First-principles data

| Compound | Symmetry | Theory | Result |
|---|---|---|---|
| orthorhombic Fe4Hf3P4 | #71 | r²SCAN | mean Bader atomic volume of hafnium 12.7 Å3; mean Bader atomic volume of iron 11.2 Å3; mean Bader atomic volume of phosphorus 17.3 Å3 |
| tetragonal LaTeCl | #129 | r2SCAN+rVV10 | mean Bader atomic volume of lanthanum 21.6 Å3; mean Bader atomic volume of tellurium 39.9 Å3; mean Bader atomic volume of chlorine 23.6 Å3 |
| orthorhombic SnPdEr | #62 | r²SCAN | mean Bader atomic volume of erbium 16.6 Å3; mean Bader atomic volume of palladium 23.5 Å3; mean Bader atomic volume of tin 24.4 Å3 |
| monoclinic Ru10Er10C19 | #8 | r²SCAN | mean Bader atomic volume of erbium 13.4 Å3; mean Bader atomic volume of ruthenium 16.1 Å3; mean Bader atomic volume of carbon 10.1 Å3 |
| orthorhombic CoHoSi | #62 | r²SCAN | mean Bader atomic volume of holmium 15.3 Å3; mean Bader atomic volume of cobalt 15.2 Å3; mean Bader atomic volume of silicon 18.6 Å3 |
| CaGeSeO6 | P-31c | r²SCAN | mean Bader atomic volume of calcium 12.2 Å3; mean Bader atomic volume of germanium 6.1 Å3; mean Bader atomic volume of selenium 6.2 Å3; mean Bader atomic volume of oxygen 13.3 Å3 |
| orthorhombic Al2In3Ba3 | #63 | r²SCAN | mean Bader atomic volume of barium 31.1 Å3; mean Bader atomic volume of indium 38.7 Å3; mean Bader atomic volume of aluminum 27.0 Å3 |
| C10H10Cl2N2Si | P-1 | r2SCAN+rVV10 | mean Bader atomic volume of nitrogen 11.7 Å3; mean Bader atomic volume of hydrogen 6.9 Å3; mean Bader atomic volume of silicon 4.0 Å3; mean Bader atomic volume of carbon 10.2 Å3; mean Bader atomic volume of chlorine 33.4 Å3 |
| monoclinic VTi5C3 | #12 | r²SCAN | mean Bader atomic volume of titanium 11.5 Å3; mean Bader atomic volume of vanadium 13.9 Å3; mean Bader atomic volume of carbon 14.5 Å3 |
| monoclinic Pt4Sc7Y3 | #12 | r²SCAN | mean Bader atomic volume of yttrium 18.6 Å3; mean Bader atomic volume of scandium 15.0 Å3; mean Bader atomic volume of platinum 39.0 Å3 |
| TaFeCo2 | P4/mmm | r²SCAN | mean Bader atomic volume of tantalum 12.7 Å3; mean Bader atomic volume of iron 11.5 Å3; mean Bader atomic volume of cobalt 12.3 Å3 |
| C6H9Cl3N2O5Sn | P-1 | r2SCAN+rVV10 | mean Bader atomic volume of nitrogen 13.9 Å3; mean Bader atomic volume of hydrogen 4.4 Å3; mean Bader atomic volume of tin 11.3 Å3; mean Bader atomic volume of carbon 8.3 Å3; mean Bader atomic volume of oxygen 16.4 Å3; mean Bader atomic volume of chlorine 32.6 Å3 |